Computed values

DFT-PBEsol predicts that Fe1 Ni1 Pd1 (Amm2) has a DOS near E_F (about ±0.2 eV) of 0.812 states/eV per atom, a spin polarisation near the Fermi level of -68.65 % and a largest on-site spin moment of 2.895 Bohr magnetons.

optB86b-vdW predicts that Ag1 Mg6 Pt2 (P-3m1) has a DOS near E_F (about ±0.2 eV) of 0.355 states/eV per atom.

DFT-PBEsol predicts that Co1 Ni6 Sb1 (P4/mmm) (biaxially strained by +0.5% in the (110) plane) has a DOS near E_F (about ±0.2 eV) of 1.284 states/eV per atom, a spin polarisation near the Fermi level of -71.31 %, a largest on-site spin moment of 1.835 Bohr magnetons, an E(ε) − E(0) of 0.560 meV atom⁻¹ and a mean in-plane stress (negative in compression) of 1.692 GPa.

TPSS predicts that Ag4 In1 Sc5 (P4/mmm) (biaxially strained by +2.25% in the (001) plane) has a DOS near E_F (about ±0.2 eV) of 0.927 states/eV per atom.

BEEF-vdW predicts that As4 Ba3 Bi1 (Immm) (remark: doubtful) has a DOS near E_F (about ±0.2 eV) of 0.364 states/eV per atom.

TPSS gives C6 Pb3 Si1 (R3m) a DOS near E_F (about ±0.2 eV) of 0.290 states/eV per atom.

mBEEF gives Al1 Cr1 Mn1 (I4mm) a DOS near E_F (about ±0.2 eV) of 0.539 states/eV per atom and a ⟨v_F⟩ of 3.301 10⁵ m/s.

WC gives In1 Mn1 Nb2 (P4/mmm) (biaxially strained by -0.5% in the (001) plane) a DOS near E_F (about ±0.2 eV) of 0.761 states/eV per atom and a ⟨v_F⟩ of 3.400 10⁵ m/s.

DFT-HSE06 gives B2 RhAl (Pm-3m) a DOS near E_F (about ±0.2 eV) of 0.168 states/eV per atom and a ⟨v_F⟩ of 8.432 10⁵ m/s.

DFT-PBEsol gives Mn3 Sb2 V3 (R32) a DOS near E_F (about ±0.2 eV) of 1.001 states/eV per atom.

v2-sregTM predicts that Cr1 Fe3 Te4 (P-43m) (biaxially strained by -2% in the (001) plane) (remark: doubtful: the cells may be in different spin or electronic states, so their differences needn't come from the stated change) has a DOS near E_F (about ±0.2 eV) of 0.390 states/eV per atom, a spin polarisation near the Fermi level of -22.48 % and a largest on-site spin moment of 2.478 Bohr magnetons.

DFT-r2SCAN gives AlB2-type tantalum diboride (P6/mmm) (biaxially strained by +3% in the (10-10) plane) a DOS near E_F (about ±0.2 eV) of 0.346 states/eV per atom, a ⟨v_F⟩ of 8.613 10⁵ m/s, an E(ε) − E(0) of 30.35 meV atom⁻¹ and a mean in-plane stress (negative in compression) of 16.86 GPa.

DFT (LDA) predicts that ordered Zr0.5Ti1.5Ge (Fmm2) (uniaxially strained by +2.4% along [100]) has a DOS near E_F (about ±0.2 eV) of 0.715 states/eV per atom.

DFT-PBEsol predicts that Ge1 Ni2 Zr1 (P63/mmc) (biaxially strained by +1.6% in the (0001) plane) has a DOS near E_F (about ±0.2 eV) of 0.662 states/eV per atom, an E(ε) − E(0) of 7.717 meV atom⁻¹ and a mean in-plane stress (negative in compression) of 5.553 GPa.

MS-B86bl predicts that Cd1 O5 Rh1 Sr2 (Immm) has a DOS near E_F (about ±0.2 eV) of 0.295 states/eV per atom.

vdW-DF-cx predicts that Ca1 Ge1 Pd3 (Imma) (in the BaPd3Ge lattice) has a DOS near E_F (about ±0.2 eV) of 0.422 states/eV per atom.